First-principles data

Calculations on a substitutional P impurity at the O site in InGaZnO4 (P2/m, No. 10) (cation-ordered model, O sublattice site surrounded by 3 In + 1 Zn at 2.12 Å on average, spin moment 0 μB at charge +7 and 1 μB at charge +6, higher-energy local minimum at charge +6) with HISS + one-dimensional multiphonon theory with HSE06 coupling (remark: it has rearranged away from the named sites; one charge is never the lowest (negative U); an unsure charge correction; from an extrapolated curve; near or past the s-wave limit, so it only shows fast capture; such values missed their lab check badly, and real capture can be far faster) yield a σ_n(T = 300 K) for direct multiphonon capture of an electron at a defect of charge +7 of 9.3e-12 cm².
With r2SCAN+rVV10, we obtain for a Ta atom (bonded to 5 O, and to O of the surface) of intact adsorbed Ta(OEt)5 on α-cristobalite SiO2(101) with 4.9 single silanols per nm² (coverage 0.61 per nm²) a shortest Ta-O bond distance of 1.88 Å, a length of the longest tantalum–oxygen bond of 2.05 Å, a Ta–O bond length to the surface of 2.29 Å and a vertical distance above the highest heavy atom of the adsorbate-free surface of 2.1 Å.
With r2SCAN, we obtain for the vacancy–Mg complex (V_O–Mg_Hf) in HfO2 (Pca21, No. 29) (charge-state-specific ground-state geometry) (remark: its two charges lie on unlike sites or axes; not checked against measurements) a (−1/−2) double acceptor level above the valence band of 3.83 eV, a shift per unit pressure of the (-1/-2) defect level measured from the valence band edge, E_T − E_V of -8 meV/GPa and a pressure coefficient of the energy separation from the (-1/-2) level up to the CBM of 19 meV/GPa.
Calculations on the reaction CO* → C* + O* on Ru(0001) with optB88-vdW//rev-vdW-DF2 (remark: the same calculation in rev-vdW-DF2 missed its lab check) yield an activation energy from the adsorbed reactant of 2.13 eV and an E_a,app (from the gas-phase reactant) of 0.14 eV.